First-principles data

With LAK on r2SCAN geometries, we obtain for a Ga atom (bonded to 4 O; to 5 O without the defect; 3.67 Å from the defect) at an O vacancy (charge +2; the missing O was bonded to 3 Ga and 1 Zn; nearest metals Zn at 2.3 Å, Ga at 2.4 Å, Ga at 2.5 Å, Ga at 2.6 Å and Ga at 3.2 Å) in amorphous gallium zinc oxide with an atomic Ga:Zn ratio of 5:1 (remark: such values missed their lab check; a learned potential made the glass; includes a lasting rearrangement of the glass) a ⁷¹Ga NMR quadrupolar coupling parameter C_Q of -16.2 MHz.
Calculations on a Ga atom (neighbours O at 1.85, 1.85, 1.85 and 1.87 Å; nearest metal Ga at 2.94 Å; 2.57 Å from the defect) at an O vacancy (charge +2; the missing O was bonded to 3 Ga; nearest metals Ga at 2.2 Å, Ga at 2.6 Å, Ga at 2.6 Å, Ga at 3.1 Å and Ga at 3.2 Å) in amorphous indium gallium oxide with an atomic In:Ga ratio of 1:2 with LAK on r2SCAN geometries (remark: such values missed their lab check; a learned potential made the glass; includes a lasting rearrangement of the glass) yield a ⁷¹Ga NMR quadrupolar coupling parameter C_Q of 22.3 MHz and a quadrupolar asymmetry of 0.40.
With HSE06 on r2SCAN geometries, we obtain for a Ga atom (bonded to 5 O; 3.39 Å from the defect) at interstitial H (charge -1; as a hydroxyl; nearest metals Ga at 2.3 Å, Ga at 2.6 Å, In at 2.7 Å, Ga at 2.8 Å and Ga at 3.1 Å) in amorphous indium gallium oxide with an atomic In:Ga ratio of 1:5 (remark: such values missed their lab check; a learned potential made the glass; metals trap two of the electrons, and in HSE06 such forms are almost never as stable as charge +1) a ⁷¹Ga NMR quadrupolar coupling parameter C_Q of 12.8 MHz.
Calculations on a Ga atom (bonded to 4 O; 3.32 Å from the defect) at an O vacancy holding one H (charge -1; as H on metal; the missing O was bonded to 3 Ga; nearest metals Ga at 1.5 Å, Ga at 1.7 Å, Ga at 2.0 Å, Ga at 3.1 Å and Ga at 3.3 Å) in a-Ga2O3 with LAK on r2SCAN geometries (remark: such values missed their lab check; a learned potential made the glass; metals trap two of the electrons) yield a ⁷¹Ga NMR quadrupolar coupling parameter C_Q of 14.9 MHz.
With LAK on r2SCAN geometries, we obtain for a Ga atom (bonded to 4 O; 3.04 Å from the defect) at interstitial H (charge -1; as a hydroxyl; nearest metals Ga at 2.3 Å, Zn at 2.4 Å, Zn at 2.6 Å, Zn at 2.7 Å and Zn at 2.9 Å) in amorphous gallium zinc oxide with an atomic Ga:Zn ratio of 1:1 (remark: such values missed their lab check; a learned potential made the glass; metals trap two of the electrons) a ⁷¹Ga NMR quadrupolar coupling parameter C_Q of 19.9 MHz.
Calculations on a Ga atom (bonded to 4 O at 1.81 to 1.94 Å) in amorphous gallium zinc oxide with an atomic Ga:Zn ratio of 2:1 (defect-free, melt-quenched sample 6) with LAK on r2SCAN geometries (remark: such values missed their lab check; a learned potential made the glass) yield a ⁷¹Ga NMR quadrupolar coupling parameter C_Q of 21.6 MHz.